Formula	Space group	System	Theory	Remark	Result	experiment
monoclinic HfO6SnSr2	C2/m	Pb dopant on a Sn site (Pb_Sn), 1 in 4	r2SCAN	-	calculated maximum bandgap in the neighbourhood of the Fermi energy 3.468 eV; calculated energy gap between occupied and unoccupied states 3.468 eV	-
rhombohedral Al3GaO6	R3	Zn dopant on an Al site (Zn_Al) (site 1 of 3), 1 in 12	SevenNet-0+D3(BJ) (machine-learned potential)	-	energy of substitution 5.66 eV	-
(0001)-oriented β-trigermanium tetranitride surface	P6_3/m	4.6 Å film	LDA	-	EA 5.84 eV	-
(10-10)-oriented wurtzite aluminium antimonide surface	P6_3mc	15.2 Å film	HSE06@PBE	-	calculated band gap E_g 1.54 eV	bulk AlSb (F-43m): band gap 1.6 eV (300 K)
hexagonal gallium monosulfide	-	-	revPBE+D3(BJ)	-	calculated E_g (direct) 1.678 eV	smallest direct gap 3.05 eV (hexagonal)
In2SeS	P3m1	sheet, 2 layers	GLLB-SC	-	m_h* (harmonic average over directions) 3.341 m₀	-
(11-20)-oriented wurtzite gallium monoarsenide surface	P6_3mc	10.1 Å film	HSE06@PBE	-	ionisation energy 5.46 eV	GaAs (F-43m): ionisation energy 5.56 eV
cubic elemental iron (Fe)	Im-3m	(001) slab, 13.8 Å film	PBEsol	doubtful: it includes the strain energy of another functional's geometry	surface energy σ 3.43 J m⁻²	Fe (Im-3m): mean surface energy 2.1 J/m² (generally measured just below the melting point)
rock-salt ZrN	Fm-3m	neutral H interstitial, 32-atom cell	r2SCAN	-	DOS within ~0.4 eV of E_F 0.303 states/eV per atom	-
triclinic hafnium(IV) chloride (HfCl4)	P-1	S dopant on a Cl site (S_Cl) (2-fold site), 1 in 24	LDA	-	calculated maximum bandgap in the neighbourhood of the Fermi energy 2.696 eV; calculated energy gap between occupied and unoccupied states 0.568 eV	-
orthorhombic CuSn4	Ccce	-	r2SCAN	-	lowest zone-centre optic mode frequency (negative when imaginary) 36.12 cm^-1	-
rhombohedral Ge4S3Se	R3m	-	rev-vdW-DF2	-	volumetric mass density 4.522 g/cm³; average nearest-neighbor distance ⟨d_NN⟩ 2.557 Å; lattice parameter a 7.674 Å; unit cell dimension c 10.06 Å; average distance from Se to its 3 nearest neighbors 2.691 Å; average distance from S to its 3 nearest neighbors 2.547 Å	-